Calculated properties

1. gas-phase formation of Ta(NH2NH)(CH3)3Cl and HCl from Ta(CH3)3Cl2 and N2H4 by protonolysis: ωB97X-D3(BJ) R_Ta–Cl (reacting bond in reactant 1) 2.33 Å, Mayer bond index for the Ta-Cl bond that reacts in the first reactant 1.11, Hirshfeld partial charge on the Ta atom of the first reactant 0.68 e, reacting H-N bond distance in reactant 2 1.02 Å, H-N Mayer BO (reacting bond, reactant 2) 0.99